With r2SCAN+rVV10, we obtain for monoclinic GaTlSe2 a net magnetization of 0.00 Bohr magnetons per atom.
With DFT (r2SCAN), we obtain for perovskite VScO3 (remark: the magnetic order is undecided) a net magnetization of 0.00 Bohr magnetons per atom.
With hybrid DFT (HSE06), we obtain for monoclinic RbKTiO4 (#9) a net magnetization of 0.00 Bohr magnetons per atom.
With DFT (r2SCAN), we obtain for TiCu6Ga6 (Immm) a net magnetization of 0.00 Bohr magnetons per atom.
Calculations on orthorhombic AlMg2LiTe4 (#31) with r2SCAN+rVV10 yield a net magnetization of 0.00 Bohr magnetons per atom.
Calculations on orthorhombic Al2HgTe4 (#31) with DFT (r2SCAN) yield a net magnetization of 0.00 Bohr magnetons per atom.
With DFT (r2SCAN), we obtain for hexagonal CoHf15Mg16B64 (#191) (remark: the magnetic order is undecided) a net magnetization of 0.03 Bohr magnetons per atom.
With r2SCAN+rVV10, we obtain for monoclinic (H3O)Ti2O3(HF)F3·2H2O (#4) a net magnetization of 0.00 Bohr magnetons per atom.
Calculations on BiCuS (Pnma) with revTPSS yield a net magnetization of 0.00 Bohr magnetons per atom.
Calculations on hexagonal ReB3 (#187) with DFT (r2SCAN) yield a net magnetization of 0.00 Bohr magnetons per atom.
With r2SCAN+rVV10, we obtain for rhombohedral Zr3Y6O13Cl2F2 (#166) a net magnetization of 0.00 Bohr magnetons per atom.
With DFT (r2SCAN), we obtain for hexagonal InLuO3 (#185) a net magnetization of 0.00 Bohr magnetons per atom.
Calculations on SiS2 (C2) with DFT (r2SCAN) yield a net magnetization of 0.00 Bohr magnetons per atom.
Calculations on orthorhombic VTaO5 (#62) with r2SCAN+rVV10 yield a net magnetization of 0.00 Bohr magnetons per atom.
Calculations on ZnSiSe2 (Pnma) with r2SCAN+rVV10 yield a net magnetization of 0.00 Bohr magnetons per atom.
Calculations on monoclinic Zr4Bi4BaRb6O18 (#10) with DFT (r2SCAN) yield a net magnetization of 0.00 Bohr magnetons per atom.